{"formula": "Fe2Co5Ni2Pd3", "sg": "#12", "xc": "HSE06", "remark": "doubtful: it includes the strain energy of another functional's geometry", "mixing energy relative to Fe2Co5Ni5 and Fe2Co5Pd5 in the C2/m structure [meV/atom]": 13.30}